Computed values

| formula | symmetry | case | method | remark | result |
|---|---|---|---|---|---|
| monoclinic HfO2 | P21/c | In on Hf's site next to Lu on Hf's site, charge -1, spin 1/2, about C1 symmetry, nucleus: O with 2 Hf at 2.00 to 2.09 Å and 1 Lu at 2.15 Å, 2.83 Å from the atom with the most spin | HSE06 hybrid DFT | this charge is never the stable one | p contribution to the site's PAW-sphere spin magnetisation 0.020 electrons |
| slab of Ge(111) whose top-layer atoms are each capped with one H | - | etch step (*Ge)GeH2F → *GeF + GeH2(g) (GeH2 leaving), computational cell spanning 1.25 nm² in the surface plane | HSE06-D3(BJ)//r2SCAN+rVV10 with a ωB97M-V cluster correction | r2SCAN+rVV10 missed its lab check on barriers; the products lie above the transition state; the saddle covers only part of the step | energy barrier 1.60 eV; ΔE_overall (maximum of later-state minus earlier-state energy, incl. desorption) 2.23 eV |
| O out-diffusion at the Mo/Si-terminated (110) face of tetragonal MoSi2 | - | 1.9 × 10¹⁴ O atoms/cm², migration from the most favorable site 2.15–4.3 Å deep to the most favorable one no deeper than 2.15 Å | r2SCAN+rVV10 + harmonic transition-state theory on rescaled rev-vdW-DF2 geometries and vibrations | not checked against measurements | lg(k/s⁻¹) at 200 °C 4.3; lg(k/s⁻¹) at 300 °C 5.8; lg(k/s⁻¹) at 400 °C 6.9 |
| the gas-phase abstraction Rh(EtCp)(chd) + CH3 → Rh(cyclo[C(CH2CH2)CHCHCHCH])(chd) + CH4 | - | chd: 1,3-cyclohexadiene | ωB97X-D3(BJ) | - | first product's Hirshfeld charge on rhodium 0.33 e; d(C–H) of the new bond in the second product 1.10 Å; MBO(C–H) for the new bond in the second product 1.00; partial atomic charge of carbon in the second product (Hirshfeld method) -0.17 e |
| initially clean (010) facet of α-phase MoO3 with HCl adsorbed to a surface density of 3.1 × 10¹⁴ molecules/cm² | - | simulation cell with a 1.29 nm² cross-section parallel to the surface | rev-vdW-DF2//r2SCAN+rVV10 | a rebuilt layer, which a real surface needn't reach; the slab may be too thin | vacuum level offset between the modified and unmodified surfaces (modified minus unmodified), referenced to the bulk-like region of the slab -1.08 eV |
| vapor-phase conversion of SiH3N(CH3)2 and SnCl4 into SiH2ClN(CH3)2 and SnHCl3 by exchange of ligands | - | - | r2SCAN-D4//ωB97X-D3(BJ) | not checked against measurements | enthalpy of activation at 298 K (singlet pathway, from separated reactants) 69.4 kJ mol⁻¹ |
| transition state of the gas-phase ligand exchange Sc(Me-amd)3 + BH3 → ScH(Me-amd)2 + BH2N(C(CH3)(NCH3))(CH3) | - | singlet path, step 2 of 2; Me-amd: N,N'-dimethylacetamidinate | ωB97X-D3(BJ) | - | abs(ν_imag) 114 1/cm; Hirshfeld charge of the first reactant fragment 0.25 e |
| zircon (ZrSiO4) | - | Al at an interstitial site | HSE06 hybrid DFT | a lower state may be missing; the host's gap may be too narrow; this method missed its lab check | (3+/+) charge transition level above the VBM 4.81 eV; (3+/+) charge transition level below the CBM 1.64 eV; (+/0) charge transition level above the VBM 5.49 eV; (+/0) charge transition level below the CBM 0.97 eV |